First-principles data

We ran TASK on r2SCAN geometries on cubic SrTiO3 (Pm-3m) with Ce on 6.25% of the Sr sites (1.0×10²¹ cm⁻³) (periodic array of neutral dopants, at the undoped r2SCAN lattice, no spin-orbit coupling) (remark: not checked against measurements; forms that distort the whole host were lower) and found that its mean energy of the lowest majority-spin Ce f level in the conduction band (above the valence band edge) is 3.25 eV, its bottom of the lowest majority-spin Ce f level in the conduction band (above the valence band edge) is 3.24 eV, its top of the lowest majority-spin Ce f level in the conduction band (above the valence band edge) is 3.25 eV, its filling of the lowest majority-spin Ce f level in the conduction band is 0.0 % and its share on Ce of the lowest majority-spin Ce f level in the conduction band is 97 %.